Calculated properties

With r²SCAN+rVV10, we obtain for a top La atom (originally bonded to 6 O) carrying 3 Cl and 2 CO (the surface has 3 H on its O atoms) on La$_{2}$O$_{3}$(0001) (hexagonal, bare surface) (1.20 nm² supercell) (remark: a state may be metastable) an atoms-in-molecules (AIM) Bader charge of La of 2.12 e, a net Bader charge of all ligands of -2.34 e, a La atom outward displacement of 1.40 Å, a d$_{min}$(La–surface) of 2.32 Å and a number of unbroken bonds between the La atom and the surface of 3.